Computed values

Within HSE06 ΔSCF on r2SCAN geometries, a defect pair of H in an interstitial position and O-site N in anatase (TiO2) (charge 0, atom: N with 1 H at 1.03 Å, 3 Ti at 2.00 to 2.05 Å and 2 O at 2.53 Å, part of the defect) (remark: such values missed their lab check) is found to have a N 1s BE shift referenced to the nitrogen-on-oxygen defect with charge -1 of 0.78 eV.
Within PBEsol ΔSCF on r2SCAN+rVV10 geometries, an N atom (bonded to 2 C and Zr; one of 2 alike) of intact adsorbed Zr(NMe2)4 on adsorbate-free Ir(111) (coverage 0.98 per nm²) (remark: not checked against measurements) is found to have a N 1s binding energy plus the adsorbate-free surface's work function, minus the 1s binding energy of N bonded to 2 C and Zr in gas-phase Zr(NMe2)4 of 0.19 eV.
Within PBEsol ΔSCF on r2SCAN geometries, N on Ga's site in wurtzite GaN in P63mc (charge 0, atom: N with 3 N at 1.55 Å, part of the defect) (remark: such values missed their lab check) is found to have a ΔEB(N 1s) relative to the perfect crystal of 3.55 eV.
An N atom (bonded to 2 C and Zr; one of 3 alike) of intact adsorbed Zr(NMe2)4 on a-Si3N4 with 4.3 NH2/nm² and 4.3 NH/nm² (coverage 0.86 per nm²) was studied in r2SCAN ΔSCF on r2SCAN+rVV10 geometries (remark: not checked against measurements; one small patch, and a learned potential made the glass; the surface is metastable, as it has a lower form; partly dissociated, with a bond stretched by over 18%; a bond of the surface opens), where its ΔBE(N 1s) relative to N bound to 2 C and Zr in Zr(NMe2)4(g) equals -0.64 eV, its N 1s core-level shift excluding final-state screening (vs. N coordinated to 2 C and one Zr in Zr(NMe2)4 gas) equals 0.17 eV and its final-state (screening) part of the N 1s shift (relative to N bonded to 2 C and Zr in gaseous Zr(NMe2)4) equals -0.81 eV.
Within PBEsol ΔSCF on r2SCAN+rVV10 geometries, an N atom (bonded to 2 C and Zr, and to Ru of the surface; one of 3 alike) of intact adsorbed Zr(NMe2)4 on adsorbate-free Ru(0001) (coverage 0.99 per nm²) (remark: not checked against measurements) is found to have a N 1s binding energy plus the adsorbate-free surface's work function, minus the 1s binding energy of N bonded to 2 C and Zr in gas-phase Zr(NMe2)4 of 0.91 eV.
An N atom (bonded to 3 Si at 1.75 to 1.83 Å; 5.5 Å into the amorphous Si3N4 from the interface) in a stack of Si3N4-covered Si(111) was studied in r2SCAN ΔSCF on HSE06 geometries (remark: atoms' shifts narrowly missed their lab check; one small model of the interface), where its EB − ⟨EB⟩ for N 1s (average taken inside the amorphous Si3N4) equals 0.39 eV.
An N atom (bonded to 4 Ga at 1.94 to 1.97 Å; 1.5 Å into the GaN from the interface at the Ga face (0001) of GaN) in a stack of Al2O3/GaN(0001) stack was studied in PBEsol ΔSCF on HSE06 geometries (remark: atoms' shifts narrowly missed their lab check; one small model of the interface; the glass has partly ordered), where its core-level shift (CLS) of N 1s from its mean binding energy at interior sites of the GaN equals 0.02 eV, its N 1s XPS shift (initial-state part, referenced to the average peak position inside the GaN) equals -0.03 eV and its N 1s binding-energy shift due to final-state effects (reference: average line inside the GaN) equals 0.05 eV.
An N atom (bonded to 2 C and Si, and to Hf of the surface) of intact adsorbed SiMe3(NMe2) on hydroxylated monoclinic HfO2(-111), with 2.3 terminal OH and 2.3 bridging OH per nm² (coverage 0.76 per nm²) was studied in PBEsol ΔSCF on r2SCAN+rVV10 geometries (remark: not checked against measurements), where its N 1s core-electron binding energy (CEBE) relative to that of N with 2 C and one Si as bonded neighbours in the free Me3SiNMe2 molecule equals 0.35 eV.
Within HSE06 ΔSCF, an N atom (bonded to 4 Ga at 1.89 to 2.05 Å; 4.7 Å from the defect's centre; 1.2 Å into the GaN from the interface at the N face (000-1) of GaN) at an N vacancy (charge +3; 5.9 Å into the GaN from the interface at the N face (000-1) of GaN) in a stack of GaN with SiO2 films on its polar faces (remark: atoms' shifts narrowly missed their lab check; one small model of the interface; not converged with the cell's size) is found to have a N 1s core-level shift (CLS) referenced to the same atom in the defect-free cell of 0.54 eV.
An N atom (bonded to 3 Si at 1.74 to 1.79 Å; 2.7 Å into the amorphous Si3N4 from the interface) in a stack of SiO2 on the Si3N4 substrate in model 2 was studied in PBEsol ΔSCF on HSE06 geometries (remark: atoms' shifts narrowly missed their lab check; one small model of the interface), where its EB − ⟨EB⟩ for N 1s (average taken inside the amorphous Si3N4) equals 0.20 eV, its initial-state N 1s core-level shift with respect to the average line position inside the a-Si3N4 equals 0.18 eV and its N 1s final-state shift vs. the mean BE inside the a-Si3N4 layer equals 0.02 eV.
Sn on Si's site next to interstitial N in diamond cubic Si in Fd-3m (charge -1, atom: N with 3 Si at 1.74 to 1.76 Å, part of the defect) was studied in PBEsol ΔSCF on r2SCAN geometries (remark: such values missed their lab check; one k-point can split like atoms by about 0.3 eV), where its N 1s BE shift referenced to the nitrogen-on-silicon defect with charge -1 equals -0.31 eV.
N in an interstitial position in C in Fd-3m, no. 227 (charge -1, atom: N with 3 C at 1.27 to 1.38 Å, part of the defect) was studied in PBEsol ΔSCF on r2SCAN geometries (remark: such values missed their lab check), where its N 1s BE shift referenced to the nitrogen-on-carbon defect with charge +1 equals -6.26 eV.
An N atom (in C6H18N3Zr; bonded to 2 C and Zr, and to Zr of the surface; one of 2 alike) of the adsorbed product of the step O-H* + Zr(NMe2)4 → O-Zr(NMe2)3* + HNMe2 on hydroxylated monoclinic ZrO2(-111), with 4.5 bridging OH per nm² (coverage 0.75 per nm²) was studied in PBEsol ΔSCF on r2SCAN+rVV10 geometries (remark: not checked against measurements; the product may have lower forms), where its ΔBE(N 1s) relative to N bound to 2 C and Zr in Zr(NMe2)4(g) equals -0.24 eV.
Within r2SCAN ΔSCF on r2SCAN+rVV10 geometries, an N atom (bonded to H and 2 Si, and to Si of the surface) of intact adsorbed SiMe3(NHSiMe3) on dehydrated a-SiO2 (strained, exposed Si sites, 1.4 free OH nm⁻²) (coverage 0.69 per nm²) (remark: not checked against measurements; one small patch, and a learned potential made the glass; the surface is metastable, as it has a lower form) is found to have a core-level N 1s binding-energy shift (relative to N bonded to H and 2 Si in gaseous SiMe3(NHSiMe3)) of 2.22 eV, an initial-state part of the N 1s shift (relative to N bonded to H and 2 Si in gaseous SiMe3(NHSiMe3)) of 3.15 eV and a final-state (screening) part of the N 1s shift (relative to N bonded to H and 2 Si in gaseous SiMe3(NHSiMe3)) of -0.93 eV.
Within RPBE ΔSCF on r2SCAN+rVV10 geometries, an N atom (bonded to O and Co, and to 2 Ru and Al of the surface) of intact adsorbed Co(CO)3(NO) on bare RuAl(110) surface (coverage 1.00 per nm²) (remark: not checked against measurements; at best metastable, as a reacted form is lower) is found to have a nitrogen 1s binding energy plus the work function of the adsorbate-free surface, relative to the 1s binding energy of nitrogen bonded to oxygen and cobalt in Co(CO)3(NO) vapor of -4.12 eV.
C in an interstitial position in 2H-AlN (charge +2, atom: N with 1 C at 1.19 Å and 3 Al at 2.09 Å, 1.2 Å from the defect) was studied in PBEsol ΔSCF on r2SCAN geometries (remark: such values missed their lab check), where its ΔEB(N 1s) relative to the perfect crystal equals 4.27 eV.